Simulation summary

r2SCAN gives La2YAg2Al7 [R-3m, no. 166] an average volume per atom of 20.6 Å^3/atom.
r2SCAN gives HoYCu2O4 [P-3m1, no. 164] (remark: 4f levels left out) a distance to the convex hull of 23 meV per atom and a ρ of 6.09 g/cm³.
r2SCAN gives MgRh6Ge3P [P-6m2] a d_NN(Rh–Ge) of 2.43 Å, a d_NN(Rh–P) of 2.43 Å and a d_NN(Mg–Ge) of 3.01 Å.
r2SCAN gives TaNbNiP [P21/m, no. 11] a number of electrons in occupied 5d states per Ta atom of 4.1, a DOS-weighted average of E − E_F over occupied Ta 5d states of -2.76 eV, a number of electrons in occupied 4d states per Nb atom of 4.4, a DOS-weighted average of E − E_F over occupied Nb 4d states of -2.80 eV, a number of electrons in occupied 3d states per Ni atom of 8.7 and a DOS-weighted average of E − E_F over occupied Ni 3d states of -2.71 eV.